Formula	Case	Method	Remark	Core-level N 1s binding energy (from the vacuum level of the adsorbate-free surface, calibrated to one measured line) [eV]	Core-level N 1s binding-energy shift (relative to the substrate's own line) [eV]
β-Si₃N₄(0001) (6.0 NH₂/nm², 6.0 NH/nm²)	surface N atom (bonded to 2 H and Si, and to Al of the adsorbate; donating an H bond to N; level with the adsorbate-free surface's top heavy atom; one of 2 alike) beside the adsorbed product of the step N-AlMeCl* + NH3 → N-AlCl(NH2)* + CH4 (earlier: AlMe2Cl monomer binds at N-H and loses Me as CH4), 0.67 nm⁻² coverage	PBEsol ΔSCF on r2SCAN+rVV10 geometries	its lab check passed, but had no case like this; the product may have lower forms	402.67	2.12